[revPBE] Ba3Mn2Se8 [R-3m]: D(E) averaged from about 0.4 eV below to about 0.4 eV above EF = 0.403 states/eV per atom, spin polarization near the Fermi level = 84.51 %, highest spin magnetic moment among all atomic sites = 1.952 μB
[rev-vdW-DF2] InGaSe2 [P4/ncc]: D(E) averaged from about 0.4 eV below to about 0.4 eV above EF = 0.144 states/eV per atom, ΔE relative to P3m1 = 0.73 meV per atom
[optB88-vdW] Ca2TaO4 [Cmce], in the unit cell of Ca2RuO4: D(E) averaged from about 0.4 eV below to about 0.4 eV above EF = 0.326 states/eV per atom
[PBE] Mg6CdFeO8 [P4/mmm], (001)-plane biaxial strain: +0.5% (remark: doubtful): D(E) averaged from about 0.4 eV below to about 0.4 eV above EF = 0.172 states/eV per atom, spin polarization near the Fermi level = -91.00 %